Simulation summary

With vdW-DF-cx, we obtain for the (101) face of La2SbO2 (I4/mmm, no. 139) (7.7 Å thick film) (remark: doubtful: it includes the strain energy of another functional's geometry) a γ_surf of 1.00 J/m2. With hybrid DFT (HSE06), we obtain for the (010) face of NbBiBa2O6 (C2/m, no. 12) (12.0 Å thick film) a γ_surf of 0.42 J/m2.